formula  space group  system  lab value  method  remark  result
Ba3CaP4As4  Cm, No. 8  -  -  HSE06  doubtful: it includes the strain energy of another functional's geometry  mixing enthalpy with respect to P21/m BaPAs and P21/m CaPAs 20.95 meV per atom
GeSi5  P3m1, No. 156  -2.25% biaxial strain in the (0001) plane  -  r²SCAN  -  atomic volume 20 A^3/atom
Mg3BeP2N6  P1, No. 1  -  -  GGA-PBEsol  doubtful  me* 0.44 m0
MoRh  P-6m2  -  -  PET-OMAD-S (machine-learned potential)  -  atomic volume 14 A^3/atom
Ta2CoRu5  I4/mmm  at 6 GPa  -  PBEsol+DMFT  -  highest long-lived on-site d-electron moment in the paramagnetic (PM) phase 0.319 Bohr magnetons; maximum equal-time d-shell moment 1.536 Bohr magnetons; quasiparticle mass enhancement 1.271
AuIrSe2  R-3m, No. 166  -  -  r²SCAN  -  hole conductivity effective mass (directional harmonic mean) 0.669 m0
herzenbergite (SnS)  -  -2.25% uniaxial strain along [010], other dimensions held  unstrained SnS (orthorhombic, Pnma): smallest direct gap 1.3 eV  LDA (VWN)  -  calculated minimum direct energy gap 1.026 eV
BaPdS2O6  C2/c  -  -  AM05  -  atomic volume 16 A^3/atom
Zr2Mg  I4/mmm, No. 139  -  -  PET-OMAD-S (machine-learned potential)  -  atomic volume 22 A^3/atom
GaGe  P4/nmm  -  -  HSE06  doubtful: it includes the strain energy of another functional's geometry  ΔHf 0.3 eV/atom
LuTiN2  R-3m, No. 166  on the lattice of YTiN2  -  HSE06  -  calculated band-gap energy 0.0 eV
Mn2YBiO6  R3, No. 146  -  -  GGA-PBEsol  -  modulus of rigidity (Hill average) 52.28 GPa; isotropic Young's modulus in the Voigt–Reuss–Hill (VRH) scheme 139.9 GPa; elastic tensor component C11 264.7 GPa; elastic tensor component C12 167.9 GPa; elastic tensor component C13 95.18 GPa; elastic tensor component C33 149.7 GPa